At the AM05 level, a neutral N interstitial in La2Pt3AuSi4 (C2) (30-atom cell, from the pure elements) (remark: doubtful: it includes the strain energy of another functional's geometry) shows an E_form of 0.05 eV.
According to PBE, v_Mo⁰ (site 1 of 2) in ordered W₀.₅Mo₀.₅N (No. 156) (under -2% of biaxial strain in the (0001) plane, 32-atom cell, from the pure elements) has an E_form of 0.19 eV.
At the MACE-MPA-0 (machine-learned potential) level, Zr_Hf⁰ in ordered Hf₀.₅Zr₀.₅O₂ (No. 7) (24-atom cell, from the pure elements) shows an E_form of 0.62 eV.
At the r²SCAN level, v_O⁰ (site 1 of 4) in YScSi₂O₇ (No. 5) (33-atom cell, from the pure elements) shows an E_form of 6.42 eV.
According to SevenNet-l3i5 (machine-learned potential), N_C⁰ in CaCN₂ (No. 166) (32-atom cell, from the pure elements) has an E_form of 1.67 eV.
According to PET-OMat-S+D3(BJ) (machine-learned potential), a neutral S vacancy (site 1 of 4) in WMo3S8 (Pmm2) (24-atom cell, from the pure elements) has an E_form of 3.41 eV.
At the LDA level, a neutral Mo interstitial in 2H-MoS2 (P63/mmc) (24-atom cell, S-rich) (remark: doubtful: it includes the strain energy of another functional's geometry) shows an E_form of 5.07 eV.
According to PBE, v_Cs⁰ in Cs₂AgInBr₆ (No. 139) (30-atom cell, from the pure elements) has an E_form of 4.59 eV.